Computed values

G0W0 from r2SCAN predicts that Nd3Ga3Ge2O10S3 (P-62c) (on the r2SCAN structure) (remark: 4f levels left out) has a calculated VBM–CBM gap of 5.3 eV.
BLYP predicts that fayalite (Fe₂SiO₄) has a calculated VBM–CBM gap of 0.0 eV.